Computed values

Formula, Symmetry, Method, Theoretical electronic band gap [eV], measured
MoO3, #107, DD-r2SCANH with spin-orbit coupling, 1.36, "MoO3 (α, orthorhombic): band gap = 3.0 eV (bulk, approximate value)"